Calculated properties

Formula	Symmetry	Case	Method	Remark	Result
hcp Ru	P63/mmc	+1.6% biaxial strain in the (0001) plane, other dimensions held	r²SCAN	-	⟨d_NN⟩ 2.661 angstrom; minimum first-shell coordination distance d_min of Ru 2.661 angstrom; longest Ru–X distance (X = first-shell neighbor) 2.750 angstrom
Ca4WSnO8	P4/mmm	on the lattice of Sr4WSnO8	r²SCAN	-	⟨d_NN⟩ 2.128 angstrom; average distance from the Ca site to its first coordination shell 2.323 angstrom
Cd3PtGa3Ge2	P-62m, #189	-	r²SCAN	doubtful	⟨d_NN⟩ 2.703 angstrom; average of the 11 shortest interatomic distances from the Cd site 3.061 angstrom
Ta2NbPO10	Cm, #8	lattice fixed to that of Ta2NbVO10	GGA-PBEsol	-	⟨d_NN⟩ 1.761 angstrom; average of the 5 shortest interatomic distances from the P site 1.783 angstrom
In4AsSb3	R3m	on the lattice of In4PSb3	r²SCAN	-	⟨d_NN⟩ 2.743 angstrom; average of the 4 shortest interatomic distances from the As site 2.698 angstrom
Au2Te2Se	C2/m	-	r²SCAN	-	⟨d_NN⟩ 2.797 angstrom; unit-cell parameter a 7.077 angstrom; cell length b 4.076 angstrom; β (conventional cell) 105.8 degrees; average of the 6 shortest interatomic distances from the Au site 2.806 angstrom
CdH12TeO9	R3, #146	lattice fixed to that of MgH12TeO9	GGA-PBEsol	-	⟨d_NN⟩ 1.181 angstrom; average of the 6 shortest interatomic distances from the Cd site 2.279 angstrom
Ir3Fe3Pd	Cmcm	on the lattice of Ir3Fe3Ni	r²SCAN	-	⟨d_NN⟩ 2.522 angstrom; average of the 12 shortest interatomic distances from the Pd site 2.636 angstrom
MgPbSn2Se4	P2/m, #10	shear strain of +3.6% between the [100] and [010] directions	r²SCAN	-	⟨d_NN⟩ 2.892 angstrom; minimum first-shell coordination distance d_min of Mg 2.822 angstrom; longest Mg–X distance (X = first-shell neighbor) 2.917 angstrom
TaW3Se8	P-6m2, #187	under biaxial strain of +1.6% in the (0001) plane, other dimensions fixed	r2SCAN+rVV10	-	⟨d_NN⟩ 2.562 angstrom; minimum first-shell coordination distance d_min of Se 2.554 angstrom; longest Se–X distance (X = first-shell neighbor) 2.585 angstrom
Ti2ZrC	P6_3/mmc, #194	lattice fixed to that of Ti2AlC	GGA-PBEsol	-	⟨d_NN⟩ 2.282 angstrom; average of the 12 shortest interatomic distances from the Zr site 2.959 angstrom
ordered Si0.5Ge0.375Sn0.125	Pmm2, #25	under biaxial strain of +4.5% in the (010) plane, other dimensions fixed	r²SCAN	-	⟨d_NN⟩ 2.478 angstrom; minimum first-shell coordination distance d_min of Sn 2.625 angstrom; longest Sn–X distance (X = first-shell neighbor) 2.629 angstrom
Ni3N2	R-3c, #167	lattice fixed to that of Cr3N2	GGA-PBEsol	-	⟨d_NN⟩ 1.889 angstrom; average of the 4 shortest interatomic distances from the Ni site 1.945 angstrom
Nb4Ge3	I4/mmm	on the lattice of Nb4Sn3	r²SCAN	-	⟨d_NN⟩ 2.863 angstrom; average distance from the Ge site to its first coordination shell 3.134 angstrom
ZrMnPd6	P4/mmm, #123	lattice fixed to that of TaMnPd6	GGA-PBEsol	-	⟨d_NN⟩ 2.727 angstrom; average of the 12 shortest interatomic distances from the Zr site 2.760 angstrom
B2AsSb	R3m, #160	lattice fixed to that of B2PSb	r²SCAN	-	⟨d_NN⟩ 2.084 angstrom; average of the 4 shortest interatomic distances from the As site 2.085 angstrom